Computed values

Crystal; Case; Theory; Remark; Result
Ge(110) with one H on every top Ge atom after H→Br exchange of 6.6 per nm²; reaction H(surface) + HBr(g) → Br(surface) + H2(g), surface area of 1.36 nm² per cell; HSE06//r2SCAN+rVV10; r2SCAN+rVV10 missed its lab check on metals; "average ΔE of reaction over the coverage range from zero to the present coverage -0.45 eV; avg. reaction energy, initial coverage 4.4 nm⁻², final coverage as stated -0.16 eV"
Ru(10-10) + 13.1 I/nm² (adsorbed on the bare surface); reaction I(g) → I(surface), surface area of 0.92 nm² per cell; RPBE//r2SCAN+rVV10; "r2SCAN+rVV10 missed its lab check; a rebuilt layer, which a real surface needn't reach; its electronic state is in doubt; r2SCAN+rVV10's magnetism here may be an artefact"; average ΔE of reaction over the coverage range from zero to the present coverage -1.60 eV
Si(110) with one H on every top Si atom after H→I exchange of 0.8 per nm²; reaction H(surface) + HI(g) → I(surface) + H2(g), surface area of 1.25 nm² per cell; HSE06//r2SCAN+rVV10; r2SCAN+rVV10 missed its lab check on metals; average ΔE of reaction over the coverage range from zero to the present coverage -0.63 eV
β-Si3N4(0001) (6.0 NH2 nm⁻², 6.0 NH nm⁻²) covered with 2.7 nm⁻² of adsorbed HF; reaction HF(g) → HF(surface, split or whole), surface area of 1.50 nm² per cell; HSE06//r2SCAN+rVV10; not checked against measurements; avg. reaction energy, initial coverage 1.3 nm⁻², final coverage as stated -0.83 eV
fluorinated anatase TiO2 (101) surface bearing 5.2 terminal F/nm² and 5.2 bridging F/nm², after 0.9 O/nm² were each substituted by 2 F; reaction O(surface) + F2(g) → 2 F(surface) + 1/2 O2(g), surface area of 1.16 nm² per cell; HSE06//r2SCAN+rVV10; "not checked against measurements; a rebuilt layer, which a real surface needn't reach"; average ΔE of reaction over the coverage range from zero to the present coverage -3.39 eV
initially bare Ir(111), after adsorbing 23.6 H per nm²; reaction 1/2 H2(g) → H(surface), 0.76 nm² cell; r2SCAN+rVV10; this method missed its lab check; avg. reaction energy, initial coverage 15.7 nm⁻², final coverage as stated -0.11 eV
initially bare Co(0001), after adsorbing 19.0 Cl per nm²; reaction HCl(g) → Cl(surface) + 1/2 H2(g), 0.63 nm² cell; rev-vdW-DF2//r2SCAN+rVV10; "r2SCAN+rVV10 missed its lab check; a lower structure may exist; a rebuilt layer, which a real surface needn't reach"; average ΔE of reaction over the coverage range from zero to the present coverage -0.44 eV
initially bare 4H-SiC(11-20), after adsorbing 1.9 I per nm²; reaction I(g) → I(surface), 1.07 nm² cell; r2SCAN+rVV10; this method missed its lab check on metals; average ΔE of reaction over the coverage range from zero to the present coverage -2.62 eV
initially bare InP(110), after adsorbing 16.3 O per nm²; reaction H2O(g) → O(surface) + H2(g), 1.47 nm² cell; rev-vdW-DF2//r2SCAN+rVV10; "r2SCAN+rVV10 missed its lab check on metals; a rebuilt layer, which a real surface needn't reach"; average ΔE of reaction over the coverage range from zero to the present coverage -0.51 eV
initially bare Ta(110), after adsorbing 3.3 Cl per nm²; reaction HCl(g) → Cl(surface) + 1/2 H2(g), 0.92 nm² cell; rev-vdW-DF2//r2SCAN+rVV10; r2SCAN+rVV10 missed its lab check; average ΔE of reaction over the coverage range from zero to the present coverage -2.56 eV
reconstructed clean C54-TiSi2(001) after adsorption of 15.3 N per nm²; reaction NH3(g) → N(surface) + 3/2 H2(g), surface area of 1.57 nm² per cell; rev-vdW-DF2//r2SCAN+rVV10; "not checked against measurements; a rebuilt layer, which a real surface needn't reach"; average ΔE of reaction over the coverage range from zero to the present coverage -0.68 eV
initially bare tetragonal SrTiO3(001), SrO-ended, after replacing 7.4 O per nm² by S; reaction O(surface) + H2S(g) → S(surface) + H2O(g), surface area of 1.21 nm² per cell; (RPA+rSE)@PBEsol//r2SCAN+rVV10; "not checked against measurements; a rebuilt layer, which a real surface needn't reach; rSE may overbind here"; average ΔE of reaction over the coverage range from zero to the present coverage -0.12 eV